Calculated properties

formula, symmetry, case, method, remark, strain enthalpy (at 30% tensile strain) [meV/atom], strain enthalpy (at 32.5% tensile strain) [meV/atom], strain enthalpy (at 35% tensile strain) [meV/atom]
GaSb, "F-43m, cubic", "under a constant hydrostatic tension of 2 GPa, in tension along [100], other stresses relaxed, stress and strain counted from the hydrostatic state", r²SCAN, -, 410.0, 461.4, 510.3
WC, "P-6m2, hexagonal", "WC-type structure, under a constant hydrostatic pressure of 4 GPa, in tension along [0001], other stresses relaxed, stress and strain counted from the hydrostatic state", r²SCAN, past the first instability in r2SCAN, 1520.5, 1687.9, 1850.4